* BiVO4 in P-4m2, on the lattice of BiNbO4: DFT-PBE theoretical band gap 0.00 eV
* Hf2Zr3TaN6 in No. 156, (0001) plane strained biaxially by -1.5%: DFT (LDA) density of states within about 0.4 eV of the Fermi level 0.299 states/eV per atom
* ordered Mg2Si0.5Ge0.5 in No. 123, uniaxial strain ε = -3% along [100]: DFT-PBE theoretical band gap 0.00 eV
* potassium cuprate(III) in No. 63: DFT-PBEsol lowest optical phonon at the zone centre (negative if imaginary) 89.06 cm⁻¹
* Co3NiSi8 in Cmmm, +1.6% biaxial strain in the (001) plane: LAK density of states within about 0.4 eV of the Fermi level 0.248 states/eV per atom
* GdZnTl in No. 194: MACE-MPA-0 (machine-learned potential) volume 23.5 Å³/atom
* gallium monosulfide in No. 186, +2.25% shear, axes [1-100] and [11-20]: PBE+D3(BJ) electron effective mass 0.47 m_e
* ZnInAlO4 in No. 74, uniaxial strain ε = -4.5% along [010]: DFT (r2SCAN) energy relative to the unstrained cell 15.51 meV/atom, uniaxial stress, positive in tension -10.05 GPa
* PtNiSi2 in No. 9: DFT-PBEsol (remark: doubtful: it includes the strain energy of another functional's geometry) energy relative to the Pmc21 order 5.106 meV/atom
* CdMg2ZnO4 in No. 38: r2SCAN+D3(BJ) theoretical band gap 1.97 eV
* Zn4SnSiO8 in No. 82, (110) plane strained biaxially by -0.5%: rigid-ion Morse (force field) energy relative to the unstrained cell 0.345 meV/atom, mean in-plane stress, positive in tension -0.896 GPa
* KYHf2O6 in No. 38, same cell size and shape as KLaHf2O6: RPBE hole mass (harmonic mean over directions) 1.681 m_e